DFT results

formula  symmetry  functional  valence spin splitting [meV]  valence spin splitting coefficient α [eV Å]  conduction spin splitting [meV]  conduction spin splitting coefficient α [eV Å]
Cs2Bi2SnS6  C2/m, No. 12  r2SCAN+SOC  0.00  0.00  0.00  0.00